DFT results

Q: What does ωB97M-V/SMD//B3LYP-D4 give for the first transition state in the aqueous oxidation of the Ge-Sn bond of GeH2(OH)-SnH3 (a cluster model of GeSn) by H2O2 (3 further explicit waters, etchant at 1 mol/L, multistep oxidation; at this point: Ge-O forms and 2 H transfers)?
A: The WBI of the Ge–Sn bond to the leaving group is 0.93, the intrinsic atomic orbital (IAO) charge on the Ge center is 0.59 e, the IAO charge on the leaving Sn is 0.49 e and the Wiberg index for the partially formed Ge-O bond is 0.34.